DFT results

- F-covered W(110) (3.5 F atoms per nm² on the terrace), etch step *WO + *F → WOF(g) (the W is an adatom, and takes F from the terrace), 1.13 nm² supercell: rev-vdW-DF2//r2SCAN+rVV10 (remark: not checked against measurements) reaction energy excluding product desorption -0.78 eV
- the reaction SiClN(CH3)2* → SiN(CH3)2* + Cl* on Si-terminated TiSi(210) (axes b < c < a): optB88-vdW//rev-vdW-DF2 (remark: not checked against measurements) reaction energy for separately adsorbed reactants and products -0.10 eV
- *HCOOH + *Br → *HCOO + *HBr on Mo(110): optB88-vdW//rev-vdW-DF2 (remark: not checked against measurements) reaction energy for separately adsorbed reactants and products 1.45 eV
- reaction cyclo[CH2CH2CH2CHCHCH]* → chd* + H* on N/Ti-terminated TiN(100), chd: 1,3-cyclohexadiene: optB88-vdW//rev-vdW-DF2 (remark: not checked against measurements) reaction energy for separately adsorbed reactants and products 1.05 eV
- (111) surface of silicon with one H atop every top-layer Si atom, etch step F2(g) → F (on a further H) + F (on a further Si), with the surface's Si-H parted, which frees HF (the first reaction of F2 near the Si-Si back bond of (*Si)SiF3), 1.15 nm² supercell: HSE06-D3(BJ)//r2SCAN+rVV10 (remark: not checked against measurements) energy of the product relative to the separated reactants -6.88 eV
- the reaction CH3C* → CH3* + C* on Al-terminated γ-TiAl(110): rev-vdW-DF2 (remark: not checked against measurements) reaction energy for separately adsorbed reactants and products 0.38 eV
- TaCl5* + SiI3* -> TaCl4* + SiClI3* on Si-terminated TaSi2 (10-12): r2SCAN+rVV10//rev-vdW-DF2 (remark: this method puts whole depositions too far uphill) reaction energy for separately adsorbed reactants and products 0.93 eV
- amorphous SiO2 with 4.1 OH/nm², reaction [C2H3O2]* + Ta(NMe2)5 → NMe2* + [C2H3O2]Ta(NMe2)4 (Ta(NMe2)5 = pentakis(dimethylamido)tantalum) at a full inhibitor layer of acetic acid (bound by AcOH + OH* → C2H3O2* + H2O; 3.4 per nm²), surface cell area 1.45 nm²: optB88-vdW//r2SCAN+rVV10 (remark: not checked against measurements; one patch of a glass that a learned potential made; the slab has a lower form) ΔE, separated reactants → adsorbed products -1.84 eV, reaction energy to the fully separated products, referenced to the separated reactants -0.79 eV
- bare Ru(0001) surface, reaction Cl* + H* → HCl (ligand's removal by adsorbed hydrogen; following HCl → Cl* + H*), 1.01 nm² supercell: rev-vdW-DF2//r2SCAN+rVV10 (remark: not checked against measurements) reaction energy with products at infinite separation 2.34 eV, surface reaction energy excluding product desorption 1.99 eV, product desorption energy 0.35 eV
- reaction Al(MeCp)(CH3)* → Al(MeCp)* + CH3* on Al/Sc-terminated Al3Sc(111): rev-vdW-DF2 (remark: this method puts whole depositions too far uphill) reaction energy for separately adsorbed reactants and products -0.11 eV
- the reaction Ir(EtCp)(cod)* → Ir(cod)* + (EtCp)* on Si-terminated IrSi(011) (axes b < a < c), cod: 1,5-cyclooctadiene: rev-vdW-DF2 (remark: this method puts whole depositions too far uphill) reaction energy for separately adsorbed reactants and products -2.12 eV
- SiCl2F_ads → SiClF_ads + Cl_ads on silicon-terminated TiSi2(111) with the C54 structure: r2SCAN+rVV10//rev-vdW-DF2 (remark: not checked against measurements) reaction energy for separately adsorbed reactants and products 0.16 eV
- *CH2C(O)CHNCH + *O → *CH2C(O)CHNC + *OH on Cu(111): rev-vdW-DF2 (remark: not checked against measurements) reaction energy for separately adsorbed reactants and products -0.40 eV
- InN(10-10) clean surface, reaction Ga (adatom) + In (top layer) → Ga (top layer) + In (adatom) (an adatom's exchange into the top layer), 1.61 nm² supercell: r2SCAN+rVV10 (remark: not checked against measurements) reaction energy (ΔE_rxn) -1.02 eV, reaction energy to the product at the most stable site found -1.19 eV
- amorphous TiO2 with 4.1 OH per nm², reaction [C4H9S]* + TiCl4 → Cl* + [C4H9S]TiCl3 at a full inhibitor layer of butanethiol (bound by BuSH + OH* → C4H9S* + H2O; 2.7 per nm²), 1.46 nm² cell: rev-vdW-DF2//r2SCAN+rVV10 (remark: not checked against measurements; one patch of a glass that a learned potential made) reaction energy to the fully separated products, referenced to the separated reactants 0.26 eV
- NH2/NH-terminated β-Si3N4(0001) (6.0 and 6.0 nm⁻², respectively), etch step (*N)2(*NH)SiF + COF2(g) → (*N)2SiF2 + *NH(COF) (COF2 breaking the Si-N back bond (to *NH)), 1.50 nm² supercell: ωB97M-V//r2SCAN+rVV10 (remark: not checked against measurements; other bonds change too) reaction energy ΔE = E(product) − E(separated reactants), most favorable site found 0.74 eV
- amorphous Ta2O5 with 4.7 OH/nm², reaction Hf(OtBu)4 → Hf(OtBu)3* + OtBu* (Hf(OtBu)4 = tetrakis(tert-butoxo)hafnium), surface cell area 1.27 nm²: rev-vdW-DF2//r2SCAN+rVV10 (remark: not checked against measurements; one patch of a glass that a learned potential made; the slab has a lower form) ΔE, separated reactants → adsorbed products -1.70 eV
- reaction RuCl2(CO)3* + Si* → RuCl(CO)3* + SiCl* on Ru/Si-terminated CsCl-type RuSi(110): rev-vdW-DF2 (remark: this method puts whole depositions too far uphill) reaction energy for separately adsorbed reactants and products -0.87 eV
- dissociation of adsorbed CCH2CH2CCCH2CHC into adsorbed CCH2CH2CCCHCHC and H on Ir(111): r2SCAN+rVV10//rev-vdW-DF2 (remark: not checked against measurements) reaction energy for separately adsorbed reactants and products 0.11 eV
- elementary step SiF(ads) + H(ads) → HF(ads) + Si(ads) on Rh(211): r2SCAN+rVV10//rev-vdW-DF2 (remark: not checked against measurements; the slab's lower magnetic state isn't used) reaction energy for separately adsorbed reactants and products 1.84 eV
- surface reaction AlCl(ads) + H(ads) → Al(ads) + HCl(ads) on Co(0001): r2SCAN+rVV10//rev-vdW-DF2 (remark: this method puts whole depositions too far uphill) reaction energy for separately adsorbed reactants and products 2.66 eV
- hydrogen-passivated Si0.5Ge0.5(100)-(2×1) surface with a single H on every dimer atom, reaction PCl3 → PCl2* + Cl* (opening one of the surface's Si-Ge bonds), surface cell area 1.22 nm²: ωB97M-V//r2SCAN+rVV10 (remark: not checked against measurements; one random arrangement of the alloy) reaction energy from the separated reactants to the adsorbed products, with the surface annealed -1.08 eV
- amorphous HfO2 with 6.7 OH per nm², reaction O-H* + HfCp2Me2 → O-Hf(C5H5)Me2* + CpH (HfCp2Me2 = bis(cyclopentadienyl)dimethylhafnium) at a full inhibitor layer of aniline (bound by aniline + OH* → C6H6N* + H2O; 4.2 per nm²), less one molecule per cell,, 1.19 nm² cell: rev-vdW-DF2//r2SCAN+rVV10 (remark: not checked against measurements; a surface atom is drawn up, over an unknown barrier; one patch of a glass that a learned potential made) ΔE, separated reactants → adsorbed products 1.04 eV, reaction energy to the fully separated products, referenced to the separated reactants 0.89 eV
- reaction AlH2* + CuI* → AlH2I* + Cu* on the Al-terminated θ-CuAl2(001) surface: r2SCAN+rVV10//rev-vdW-DF2 (remark: this method puts whole depositions too far uphill; the surface itself rearranges) reaction energy for separately adsorbed reactants and products 0.13 eV